1. Be (P6_3/mmc): PBEsol density of states within about 0.4 eV of the Fermi level 0.057 states/eV per atom
2. BaCdSnH2 (P3m1), neutral Sn on the Cd site, 40-atom cell: PBEsol density of states within about 0.4 eV of the Fermi level 0.134 states/eV per atom
3. Ga4Bi3Sb (I4mm): PBE density of states within about 0.4 eV of the Fermi level 0.369 states/eV per atom, shear modulus (Hill average) 11.49 GPa, Young's modulus (Hill average) 30.95 GPa, highest zone-centre vibration of the computed cell 159.0 cm⁻¹, energy of mixing from GaBi and GaSb in the P4/nmm structure 2.426 meV/atom, Poisson's ratio (Hill average) 0.347
4. In3NPAs (P3m1), Se substituting for P, 1 in 4: AM05 density of states within about 0.4 eV of the Fermi level 0.117 states/eV per atom
5. PdAuPb4 (I422): TPSS density of states within about 0.4 eV of the Fermi level 0.453 states/eV per atom
6. TiTaSi4 (C2), Sc substituting for Ti, 1 in 5: r²SCAN density of states within about 0.4 eV of the Fermi level 0.353 states/eV per atom
7. WNbS2Se2 (P3m1), P substituting for S (next to 3 W), 1 in 8: LDA density of states within about 0.4 eV of the Fermi level 0.486 states/eV per atom
8. La4InSnGe4 (P4/m), neutral La vacancy, 30-atom cell: optB88-vdW density of states within about 0.4 eV of the Fermi level 0.476 states/eV per atom
9. ordered MoTe1.5Se0.5, 2D sheet: PBEsol density of states within about 0.4 eV of the Fermi level 0.281 states/eV per atom, energy of mixing from MoTe2 and MoSe2 as such sheets -18.99 meV/atom
10. beta-MnO2 (P42/mnm), neutral O vacancy, 24-atom cell: PBEsol density of states within about 0.4 eV of the Fermi level 0.329 states/eV per atom, spin polarisation near the Fermi level -4.27 %, net spin moment of the cell 0.172 μB, largest spin moment on one atom 2.987 μB
11. ordered In0.5Ga0.5Te (R-3m), As substituting for Te, 25% As: SCAN density of states within about 0.4 eV of the Fermi level 0.284 states/eV per atom
12. Mg2Sn2As3 (R3m), neutral Sn vacancy (3-fold site), 28-atom cell: PW91 density of states within about 0.4 eV of the Fermi level 0.343 states/eV per atom
13. Ge7C (P-43m), neutral Ge vacancy (next to 4 Ge), 32-atom cell: PBE density of states within about 0.4 eV of the Fermi level 0.259 states/eV per atom
14. NaBiH6 (R-3): r²SCAN+rVV10 density of states within about 0.4 eV of the Fermi level 0.051 states/eV per atom
15. Ag, substitutional Li, 12.5% Li: PBE+SOC density of states within about 0.4 eV of the Fermi level 0.303 states/eV per atom
16. Ru3Sb (Pm-3m), neutral Ru vacancy, 32-atom cell: PBEsol density of states within about 0.4 eV of the Fermi level 1.537 states/eV per atom
17. Zr2CS MAX phase (P6_3/mmc), neutral S vacancy, 32-atom cell: LDA density of states within about 0.4 eV of the Fermi level 0.265 states/eV per atom
18. TiMoC (P3m1), neutral Mo-on-Ti antisite, 27-atom cell: PBE density of states within about 0.4 eV of the Fermi level 0.548 states/eV per atom
19. B2 NiGa (Pm-3m): PBE density of states within about 0.4 eV of the Fermi level 0.474 states/eV per atom
20. La2RuFeSi2 (P-4m2): PBEsol density of states within about 0.4 eV of the Fermi level 0.781 states/eV per atom
21. potarite (PdHg) (P4/mmm): PBEsol density of states within about 0.4 eV of the Fermi level 0.300 states/eV per atom
22. SrAuSi3 (I4mm), neutral Si vacancy (5-fold site), under +0.75% of biaxial strain in the (001) plane (on the ordered crystal's own axes), 25-atom cell: PBEsol density of states within about 0.4 eV of the Fermi level 0.302 states/eV per atom
23. NbSi4C5 (Cm), N substituting for C (next to 4 Si), 1 in 25: PBEsol density of states within about 0.4 eV of the Fermi level 0.224 states/eV per atom
24. SnGeSe4 (P21/c): PBEsol density of states within about 0.4 eV of the Fermi level 0.232 states/eV per atom
25. WMo2 (P-3m1): PBEsol density of states within about 0.4 eV of the Fermi level 0.601 states/eV per atom
26. Sb4As3Br3 (P-1), neutral Br-on-As antisite (3-fold site), 40-atom cell: PBE+D3(BJ) density of states within about 0.4 eV of the Fermi level 0.251 states/eV per atom
27. Hf2TiNbN4 (P2/m), Bi substituting for Hf (site 2 of 2), 1 in 8: r²SCAN density of states within about 0.4 eV of the Fermi level 0.361 states/eV per atom
28. Ru (Fm-3m): PBEsol density of states within about 0.4 eV of the Fermi level 1.026 states/eV per atom
29. Ti2NbTa2C5 (R3m), W substituting for Ti (site 1 of 2), 16.7% W: PBE density of states within about 0.4 eV of the Fermi level 0.309 states/eV per atom
30. Pd5TlAs (P4/mmm): PBE density of states within about 0.4 eV of the Fermi level 0.233 states/eV per atom
31. Al2Ir (P4/mmm), Ag substituting for Ir, 1 in 8: PBE density of states within about 0.4 eV of the Fermi level 0.369 states/eV per atom
32. InSbTe3 (R3m): PBE+D3(BJ) density of states within about 0.4 eV of the Fermi level 0.265 states/eV per atom